Computed values

Formula; Symmetry; System; Functional; Remark; ΔE_f [eV]
SnTe; R-3m; neutral Sn-on-Te antisite, under +0.75% of biaxial strain in the (0001) plane, 32-atom cell, Te-rich; PBEsol; -; 1.8
β-gallium(II) sulfide; P6₃/mmc; neutral point defect Ga(S), S-rich limit, 32-atom supercell; SevenNet-0 (machine-learned potential); doubtful: it includes the strain energy of another functional's geometry; 3.5
SiGe2N4; P21/m; neutral N vacancy (site 3 of 4), 28-atom cell, from the pure elements; MACE-MPA-0 (machine-learned potential); -; 3.5
HfZrNbN3; I4mm; neutral Nb-on-Hf antisite, 30-atom cell, from the pure elements; PBE; doubtful: it includes the strain energy of another functional's geometry; 1.5
VMoN₂; P3̄m1; neutral point defect Vac(N), 36-atom host supercell, chemical potentials taken from the elemental phases; PET-OMAD-S (machine-learned potential); -; 2.5
thallium(I) oxide (Tl₂O); -; neutral point defect V(O) in a sheet, O-rich limit, 36-atom supercell; r2SCAN+D3(BJ)-ATM; doubtful: it includes the strain energy of another functional's geometry; 2.6
AlCu; R3̄m; neutral point defect V(Al), Cu-rich limit, 32-atom supercell; PBE; -; 0.9
TaNbP4; Cm; neutral N interstitial, 36-atom cell, from the pure elements; TPSS; doubtful: it includes the strain energy of another functional's geometry; 2.5
SnSi7; Cm; neutral Sn vacancy, 32-atom cell, Si-rich; MACE-MPA-0 (machine-learned potential); -; 2.7
Al6PAs5; P3m1; neutral P-on-As antisite (site 4 of 5), 36-atom cell, from the pure elements; PBEsol+D3(BJ); doubtful: it includes the strain energy of another functional's geometry; -0.3
spinel ZnGa2O4; Fd-3m; neutral Ga vacancy, 28-atom cell, from the pure elements; LDA; doubtful: it includes the strain energy of another functional's geometry; 9.8
Sr2PdO3; Immm; neutral O vacancy (next to 2 Pd), 30-atom cell, from the pure elements; MACE-MPA-0+D3(BJ) (machine-learned potential); -; 2.9
fcc palladium; -; neutral point defect Oᵢ, 27-atom host supercell, chemical potentials taken from the elemental phases; PBEsol; doubtful; 1.5
In₄NPAs₂; P1; neutral point defect V(N), 32-atom host supercell, chemical potentials taken from the elemental phases; PBE+D3; doubtful: it includes the strain energy of another functional's geometry; 0.4
In₂PSb; R3m; neutral point defect P(Sb), 28-atom host supercell, chemical potentials taken from the elemental phases; PBEsol; -; -0.4
Ga₅P₃AsSb; Cm; neutral point defect V(P) (site 2 of 3), 30-atom host supercell, chemical potentials taken from the elemental phases; PET-OMat-S+D3(BJ) (machine-learned potential); -; 3.3
kieserite-type MgH₂SeO₅; -; neutral point defect Se(Mg), 36-atom host supercell, chemical potentials taken from the elemental phases; vdW-DF-C09; doubtful: it includes the strain energy of another functional's geometry; 7.4
SnGe2O6; C2; neutral Ge interstitial, 36-atom cell, from the pure elements; MACE-MPA-0+D3(BJ) (machine-learned potential); -; 1.2
Ga3AlN3P; P3m1; neutral Al vacancy, 32-atom cell, from the pure elements; LDA; doubtful: it includes the strain energy of another functional's geometry; 1.4
InGa₅N₆; R3; neutral point defect V(Ga) (site 2 of 3), 24-atom host supercell, chemical potentials taken from the elemental phases; optB88-vdW; doubtful: it includes the strain energy of another functional's geometry; 7.2
Cd2Zn2SSe3; Pm; neutral Se vacancy (site 3 of 3), 32-atom cell, from the pure elements; PET-OMat-S (machine-learned potential); -; 3.0
InAlN₂; P3m1; neutral point defect V(In) (site 3 of 3), 36-atom host supercell, chemical potentials taken from the elemental phases; SCAN; doubtful: it includes the strain energy of another functional's geometry; 5.8
SrMg2; P63/mmc; neutral O interstitial, 36-atom cell, Mg-rich; LDA; -; -5.1
Hg₂ZnTe₃; P1; neutral point defect V(Zn) (site 1 of 2), 24-atom host supercell, chemical potentials taken from the elemental phases; r2SCAN+SOC; doubtful: it includes the strain energy of another functional's geometry; 1.9